Task: estimate the DFT-r2SCAN result for a Ga atom (with a share of the trapped electrons; neighbours O at 1.89, 1.95, 2.01 and 2.06 Å; nearest metal Ga at 2.48 Å; 1.63 Å from the defect) at an O vacancy with one H 2.9 Å away (charge -1; as H on metal; the missing O was bonded to 3 Ga; the metals nearest to the vacant site are Ga at 1.6 Å, Ga at 1.6 Å, Ga at 2.1 Å, Ga at 3.4 Å and Ga at 3.4 Å) in amorphous gallium-zinc oxide (5:1 Ga:Zn) (remark: such values missed their lab check; a learned potential made the glass; metals trap two of the electrons).
Answer: gallium-71 quadrupolar coupling C_Q 19.8 MHz and electric-field-gradient (EFG) asymmetry η 0.71

Q: What does HSE06-D3(BJ)//r²SCAN+rVV10 give for the reaction O-InMe2* + OH → O-InMe(OH)* + Me (ligand's substitution by a radical; following O-H* + InMe3 → O-InMe2* + CH4; the grafted In is bonded to one O and one OH of the surface) on bixbyite In2O3(111) with a bridging hydroxyl coverage of 3.4 OH/nm² (A = 1.78 nm² per surface cell) (remark: not checked against measurements; a barrierless path may exist; a lower path may exist)?
A: The transition-state energy relative to the separated reactants is -0.88 eV and the E_a,rev (from adsorbed products) is 0.29 eV.

Task: estimate the rev-vdW-DF2 result for the band of the antisymmetric N-H stretch of hydrogen-bonded NH2 bonded to Si (one mode per cell) at the reacting site after the step N-H* + HfCl4 → N-HfCl3* + HCl on β-Si3N4(10-10) with 4.5 NH2 and 4.5 NH per nm² (1.3 nm² cell) (remark: not checked against measurements; the product may have lower forms).
Answer: absolute IR intensity A per cell (E-field perpendicular to the surface) 0.6 km/mol

Q: What does HSE06 ΔSCF on r²SCAN geometries give for the vacancy–Al complex (V_O–Al_Si) in zircon-type HfO4Si (charge +1, atom: Al with 4 O at 1.71 to 1.99 Å, part of the defect) (remark: such values missed their lab check, which had only other elements)?
A: The Al 2p binding energy minus that of aluminum substituting for silicon in charge state -1 is 1.48 eV.

Task: estimate the PW6B95-D3(BJ)//ωB97X-D3(BJ) result for the vapor-phase oxidative addition (OA) step W(CO)5 + H2S → WH(SH)(CO)5 (remark: the same calculation in ωB97M-V missed its lab check on transition metals' reaction enthalpies; the path may end in a higher isomer of the product).
Answer: enthalpy change of the reaction at 298 K -67.2 kJ mol⁻¹

Q: What does DFT-r2SCAN give for an O atom (bonded to 3 In and 1 Zn; 3.00 Å from the defect) at an O vacancy holding one H (charge -1; as H on metal; the missing O was bonded to 2 In and 1 Ga; nearest metals In at 2.0 Å, Ga at 2.2 Å, In at 2.3 Å, In at 3.4 Å and Ga at 3.6 Å) in amorphous In-Ga-Zn oxide (In:Ga:Zn = 3:1:1) (remark: not checked against measurements; a learned potential made the glass; metals trap two of the electrons, and in HSE06 such forms are almost never as stable as charge +1; without the cell's charged background, about 0.2 eV higher per unit of positive charge; with the core hole its sign may differ)?
A: The O 1s binding energy shift in the initial-state approximation, relative to the O mean in the pristine film is -0.09 eV and the O 1s binding energy shift without final-state effects, relative to the same atom in the absence of the defect is -0.04 eV.

Q: What does ωB97M-V/SMD//B3LYP-D4 give for the aqueous ScF2(H2O)-NHSc(OH)2(H2O) + HCl reaction (Sc–N cleavage, ScN cluster model) (explicit solvation by 3 extra waters, 1 molar etchant in preassociated form, bond from metal to entering group formed first) (remark: this method missed its lab check; the change with temperature is unreliable; the metal has fewer neighbors than in many solids, so may react far more easily than its film; the metal may hold too few waters; ωB97M-V's barriers on metals are below measured ones; forms with a further bridge, which can be much lower, were left out)?
A: The largest free energy barrier at 80 °C measured from the reactants or any preceding minimum is 61.2 kJ mol⁻¹ and the log10 of the per-bond transition state theory rate in s⁻¹ at 80 °C with 1 M preformed etchant complex is 3.8.

Q: What does PBEsol on HSE06 geometries give for Nb on Hf's site next to Zr on Hf's site in monoclinic HfO2 (P21/c) (charge -1, spin 1, about C1 symmetry, nucleus: Hf with 7 O at 2.06 to 2.25 Å, 3.39 Å from the atom with the most spin)?
A: The site spin magnetisation (Voronoi-cell integration) is 0.014 electrons.

Task: estimate the r²SCAN+rVV10 result for rock-salt Zn0.67Mg0.33O with 8.33% Ga substitution and 4.17% compensating cation vacancies (both per cation site) (fully relaxed, single Zn26Mg16Ga4O48 SQS).
Answer: ECN of O 5.6 and d_mean(O), bond length 2.098 Å

Task: estimate the r²SCAN-D4/SMD//B3LYP-D4 result for the oxidation by aqueous H2SO5 of the Si-Si bond at a (100)-like SiHF-Si edge site of the H-terminated Si10 cage model of silicon (+3 explicit H2O, [preassociated etchant] = 1 M, stepwise oxidation) (remark: this method missed its lab check; the change with temperature is unreliable).
Answer: log10 of the per-bond transition state theory rate in s⁻¹ at 80 °C with 1 M preformed etchant complex -0.9 and log10 of the per-bond transition state theory rate in s⁻¹ at 130 °C with 1 M preformed etchant complex -0.3

Q: What does HSE06 ΔSCF on r²SCAN+rVV10 geometries give for a surface Zr atom (bonded to 6 O, and to F of the adsorbate; 1.1 Å below the adsorbate-free surface's top heavy atom; one of 3 alike) beside intact adsorbed WF6 on clean m-ZrO2(-111) (adsorbed at a surface density of 0.75 × 10¹⁴ per cm²) (remark: its lab check passed, but had no case like this; its calibration, in a metal, may not carry over; at best metastable, as a reacted form is lower; less sure for a transition metal in a compound)?
A: The Zr 3d5/2 BE (vs. E_vac of the adsorbate-free surface, one-point calibration to experiment) is 187.01 eV.

Task: estimate the ωB97M-V//ωB97X-D3(BJ) result for the gas-phase dissociation Ta(CH2SiMe3)Cl4 → Ta(CH2SiMe3)Cl3 + Cl (remark: not checked against measurements).
Answer: D_0 3.84 eV

Task: estimate the r²SCAN on r²SCAN+rVV10 geometries result for adsorbed atomic O on clean c-TaN(100) with a distorted structure (adsorbed at a surface density of 0.65 × 10¹⁴ per cm²) (remark: the thin slab distorts; the surface is metastable, as it has a lower form; a lower magnetic state wasn't used; a bond of the surface opens).
Answer: work function after adsorption 3.47 eV

Q: What does one-shot HSE06 on r²SCAN+rVV10 orbitals and geometries give for a slab model of the tetragonal Hf0.5Zr0.5O2 (101) surface (P42/nmc, free-standing, 6 cation layers) (indexed on a 3.6 × 3.6 × 5.2 Å cell, Hf and Zr in alternate planes, with 2 H2O taken up on each face, doped with 1 Ge for Hf per 45 Å² cell, dopants in the middle layers) (remark: not checked against measurements)?
A: The E_sol (from rutile GeO2, releasing m-HfO2) is 0.226 eV per Ge.

Q: What does r²SCAN + T-matrix and Boltzmann transport give for interstitial Mn (Mn_i) in zinc-blende AsGa (RTA at 300 K, q = +2, S = 5/2, n_def = 1×10²⁰ cm⁻³, without phonon–carrier scattering) (remark: this method missed its lab check on dopants that give free carriers; the defect's scattering is probably a little low; leaves out scattering by the defect's spin or reorientation)?
A: The vibrational frequency below which modes carry 50% of the phonon heat flux is 1.5 THz and the MFP at the 50% point of the phonon thermal conductivity accumulation function is 260 nm.

Task: estimate the PBEsol ΔSCF on HSE06 geometries result for an In atom (bonded to 4 O at 2.09 to 2.15 Å and 1 F at 2.24 Å; bonded to the added F; 0.7 Å into the amorphous Al2O3 from the interface) at an O vacancy with added F (charge +1; 1.2 Å into the amorphous In3GaZn2O8 from the interface) in a stack of amorphous Al2O3 on amorphous In3GaZn2O8 (remark: atoms' shifts narrowly missed their lab check; one small model of the interface).
Answer: E_B(In 3d, with defect) − E_B(In 3d, same atom without defect) 0.66 eV, In 3d initial-state shift referenced to the same atom without the defect 0.58 eV and core-hole screening contribution to the In 3d shift with respect to the same atom in the absence of the defect 0.08 eV